Calculated properties

| compound | symmetry | case | theory | remark | electron affinity [eV] |
|---|---|---|---|---|---|
| InGa5Te6 | Cm, No. 8 | freestanding sheet, 1 monolayer | LDA | - | 3.61 |
| Sc2InN3 (001) | Immm, No. 71 | film 19.2 angstroms in thickness | PBEsol | - | 3.30 |
| Ga5Sb4Bi (11-20) | R3m, No. 160 | film 6.6 angstroms in thickness | PBE | - | 4.43 |
| ordered In0.75Ga0.25Se0.75Te0.25 | - | freestanding sheet | revTPSS | doubtful | 3.98 |